DFT results

| compound | space group | theory | modulus of elasticity in shear [GPa] | Young modulus [GPa] | ν | crystal density [g/cm^3] | hydrostatic bulk modulus [GPa] | elastic anisotropy index Aᵁ |
|---|---|---|---|---|---|---|---|---|
| Pt2S4Sr | P2_1/m, No. 11 | DFT-r2SCAN | 20.2 | 54.1 | 0.34 | 6.67 | 55.4 | 1.5 |